Calculated properties

| compound | space group | case | method | remark | result |
|---|---|---|---|---|---|
| Ti2PtNiGe2 | P-4m2 | - | PBEsol | doubtful | orientationally averaged electronic relative permittivity εr,∞ 20.89; n_avg (long-wavelength limit, mean over directions) 4.571 |
| yttrium scandium oxide (YScO3) | R3c | - | r2SCAN | - | orientationally averaged electronic relative permittivity εr,∞ 4.171; n_avg (long-wavelength limit, mean over directions) 2.042; birefringence Δn (ne − no) -0.062 |
| yttrium aluminum nitride (Y2AlN3) | Immm | - | PBEsol | doubtful | orientationally averaged electronic relative permittivity εr,∞ 9.316; n_avg (long-wavelength limit, mean over directions) 3.052 |
| Ga3AlP2As2 | Pmm2 | at 1 GPa | AK13 | - | orientationally averaged electronic relative permittivity εr,∞ 8.462; n_avg (long-wavelength limit, mean over directions) 2.909 |
| Li2LaBiSeS3 | Pm | - | PBEsol | - | orientationally averaged electronic relative permittivity εr,∞ 8.091; n_avg (long-wavelength limit, mean over directions) 2.845 |
| Al4Si4AsP3 | Cm | - | r2SCAN | - | orientationally averaged electronic relative permittivity εr,∞ 9.112; n_avg (long-wavelength limit, mean over directions) 3.019 |
| LaTe2 | C2/m | - | PBEsol | doubtful | orientationally averaged electronic relative permittivity εr,∞ 14.58; n_avg (long-wavelength limit, mean over directions) 3.819 |
| potassium lithium tin telluride (K2Li2SnTe4) | Fmm2 | +3.6% biaxial strain in the (001) plane | PBEsol | doubtful | orientationally averaged electronic relative permittivity εr,∞ 6.644; n_avg (long-wavelength limit, mean over directions) 2.578 |
| Li4Rb2KCsTe4 | I4mm | +1.5% biaxial strain in the (001) plane | HLE16 | - | orientationally averaged electronic relative permittivity εr,∞ 3.532; n_avg (long-wavelength limit, mean over directions) 1.879; birefringence Δn (ne − no) -0.077 |
| rubidium indium bismuth iodide (Rb2InBiI6) | R-3 | -2.4% biaxial strain in the (11-20) plane | PBEsol | doubtful | orientationally averaged electronic relative permittivity εr,∞ 7.486; n_avg (long-wavelength limit, mean over directions) 2.736 |
| Cd3MgSSe3 | R3m | - | PBEsol | doubtful | orientationally averaged electronic relative permittivity εr,∞ 6.614; n_avg (long-wavelength limit, mean over directions) 2.572 |
| strontium calcium mercury fluoride (SrCaHgF6) | Imm2 | - | r2SCAN+D3(BJ)-ATM | - | orientationally averaged electronic relative permittivity εr,∞ 2.513; n_avg (long-wavelength limit, mean over directions) 1.585 |